{"compound": "Sc2Ba2O5", "space_group": "P4/mmm", "system": "Pb_Ba defect (8-fold site), 1 out of 8", "method": "hybrid DFT (HSE06)", "computed width of the largest electronic gap close to EF [eV]": 3.187, "computed occupied-unoccupied gap [eV]": 3.187}
{"compound": "IrB", "space_group": "Cmcm", "method": "hybrid DFT (HSE06)", "computed band gap Eg [eV]": 0.0}
{"compound": "PtHfSe2Te2", "space_group": "P-3m1", "system": "Bi_Te defect, 1 out of 8", "method": "vdW-DF-cx", "density of states within about 0.4 eV of the Fermi energy [states/eV per atom]": 0.272}
{"compound": "ordered Mo0.5W2.5Nb", "space_group": "Cmcm", "method": "PET-OMat-S (machine-learned potential)", "heat of formation [eV per atom]": 0.0}
{"compound": "Al3Zn3AsP2S3", "space_group": "Cm", "method": "DFT-PBEsol", "calculated density [g/cm³]": 3.487, "mean distance to the closest neighbouring atom [Å]": 2.327, "lattice parameter a [Å]": 6.691, "unit cell dimension b [Å]": 11.59, "cell parameter along the c axis [Å]": 6.650, "lattice angle β of the conventional cell [deg]": 109.6}
{"compound": "NdRu2P2", "space_group": "I4/mmm", "method": "SevenNet-0 (machine-learned potential)", "remark": "not the ground state", "average volume per atom [A^3/atom]": 17}
{"compound": "TaAsTe", "space_group": "Immm", "method": "DFT (r2SCAN)", "density of states within about 0.2 eV of the Fermi energy [states/eV per atom]": 0.457}
{"compound": "AlGaInAs3", "space_group": "P3m1", "system": "(11-20) surface, film 10.3 angstroms in thickness", "method": "hybrid DFT (HSE06)", "mean distance to the closest neighbouring atom [Å]": 2.471, "separation of the film's two opposite outermost atomic planes [Å]": 9.105, "min. internuclear distance [Å]": 2.416}
{"compound": "InSbS", "space_group": "Pm", "method": "TPSSh", "computed band gap Eg [eV]": 1.4}
{"compound": "Cd2MgS3", "space_group": "Immm", "system": "Se_S defect (site 2 of 2), 1 out of 15", "method": "DFT-PBEsol", "substitutional energy [eV]": 0.3}
{"compound": "InYAl2N4", "space_group": "P3m1", "system": "neutral Y vacancy, under +3% of biaxial strain in the (0001) plane (on the ordered crystal's own axes), 32-atom cell", "method": "DFT-PBEsol", "largest local magnetic moment (spin contribution) [Bohr magnetons]": 0.506}
{"compound": "CuRh5", "space_group": "C2/m", "system": "(110) surface, film 13.6 angstroms in thickness", "method": "DFT-PBEsol", "specific surface energy [J m-2]": 2.8}
{"compound": "InTl4I5", "space_group": "Immm", "system": "(010) surface, film 13.7 angstroms in thickness", "method": "mBEEF", "remark": "doubtful: it includes the strain energy of another functional's geometry", "specific surface energy [J m-2]": 0.1}
{"compound": "PdYAs2", "space_group": "C2/m", "method": "HSE03", "density of states within about 0.4 eV of the Fermi energy [states/eV per atom]": 0.499}
{"compound": "AuLi7N2", "space_group": "Cmmm", "system": "C_N defect, 1 out of 12", "method": "DFT-PBEsol", "substitutional energy [eV]": 4.0}
{"compound": "MgSc2ZrO", "space_group": "P2/m", "system": "F substituting for O, 1 in 6", "method": "r²SCAN+SOC", "density of states within about 0.4 eV of the Fermi energy [states/eV per atom]": 0.644}
{"compound": "SrAg2Te2", "space_group": "C2/c", "system": "(010) surface, 8.8 Å film", "method": "optPBE-vdW", "ionization potential [eV]": 4.0}
{"compound": "bcc Ta", "system": "Mg_Ta defect, 1 out of 32", "method": "DFT (r2SCAN)", "substitutional energy [eV]": 1.2}
{"compound": "Sn4AgPd", "space_group": "P4/mmm", "system": "(101) surface, film 15.1 angstroms in thickness", "method": "hybrid DFT (HSE06)", "work function Φ [eV]": 4.2}
{"compound": "Pd3Fe", "space_group": "I4/mmm", "experiment": "Pd3Fe (AuCu3 type, Pm-3m): ordered moment 2.73 μB (for Fe, literature value, atomic order possibly incomplete)", "method": "BLYP", "density of states within about 0.2 eV of the Fermi energy [states/eV per atom]": 0.687, "⟨vF⟩ [10⁵ m/s]": 3.175, "spin polarisation in the vicinity of the Fermi level [%]": -51.34, "largest local magnetic moment (spin contribution) [Bohr magnetons]": 3.301}
{"compound": "UNi2P2", "space_group": "I4/mmm", "system": "neutral P-on-Ni antisite, 25-atom cell, from the pure elements", "method": "PET-OMat-S (machine-learned potential)", "defect formation enthalpy ΔHf [eV]": 1.9}
{"compound": "Bi2S2Te", "space_group": "R-3m", "system": "sheet, 2 layers", "method": "r²SCAN+D3(BJ)", "cleavage energy Ecl [J m-2]": 0.3}
{"compound": "Zr3C2Sn MAX phase", "system": "Sc_Zr defect (3-fold site), 1 out of 18", "method": "optB88-vdW", "density of states within about 0.4 eV of the Fermi energy [states/eV per atom]": 0.255}
{"compound": "Ga4Rh5Fe", "space_group": "P4/mmm", "system": "(101) surface, film 11.7 angstroms in thickness", "method": "r²SCAN+rVV10", "magnetization M [μ_B/atom]": 0.4}
{"compound": "ScPtIn2", "space_group": "Cmcm", "system": "(001) surface, 15.1 Å film", "method": "DFT (r2SCAN)", "mean distance to the closest neighbouring atom [Å]": 2.778, "separation of the film's two opposite outermost atomic planes [Å]": 14.36, "min. internuclear distance [Å]": 2.709}
{"compound": "GaTi4C2As", "space_group": "P-6m2", "system": "(11-20) surface, film 7.7 angstroms in thickness", "method": "DFT-PBEsol", "specific surface energy [J m-2]": 2.4}
{"compound": "Al3PtRu2", "space_group": "Cmmm", "system": "V_Ru[0] defect, relative to the pure elements, supercell of 24 atoms", "method": "hybrid DFT (HSE06)", "remark": "doubtful: it includes the strain energy of another functional's geometry", "defect formation enthalpy ΔHf [eV]": 2.7}
{"compound": "β-Hg", "method": "hybrid DFT (HSE06)", "remark": "doubtful", "density of states within about 0.4 eV of the Fermi energy [states/eV per atom]": 0.187}
{"compound": "stannite-type HgCu2GeS4", "system": "Mn_Cu defect, 1 out of 8", "experiment": "undoped HgCu2GeS4 (high-temperature orthorhombic, Pmn21): band gap 1.6 eV", "method": "hybrid DFT (HSE06)", "remark": "doubtful: the moment doesn't fit the electron count, so bands are partly filled on this k-mesh", "computed width of the largest electronic gap close to EF [eV]": 0.900, "computed occupied-unoccupied gap [eV]": 0.000, "net μ_spin per cell [Bohr magnetons]": 4.998, "largest local magnetic moment (spin contribution) [Bohr magnetons]": 4.416}
{"compound": "Ti2CaO4", "space_group": "Cmcm", "system": "Ba_Ca defect, 16.7% Ba doping", "method": "DFT (r2SCAN)", "lattice parameter a [Å]": 3.115, "unit cell dimension b [Å]": 9.737, "cell parameter along the c axis [Å]": 10.11, "mean dopant–neighbour distance over the 6 closest atoms [Å]": 2.532, "ΔV/V (per-atom volumes) [%]": 2.518}
{"compound": "SrSiO3", "space_group": "R-3m", "method": "hybrid DFT (HSE06)", "electron effective mass m* [m_e]": 0.43}
{"compound": "ordered Hf2Zr0.5Ti0.5N2O3", "space_group": "Cm", "method": "DFT (r2SCAN)", "calculated density [g/cm³]": 7.709, "mean distance to the closest neighbouring atom [Å]": 2.052, "lattice parameter a [Å]": 10.38, "unit cell dimension b [Å]": 3.985, "cell parameter along the c axis [Å]": 10.47, "lattice angle β of the conventional cell [deg]": 90.58}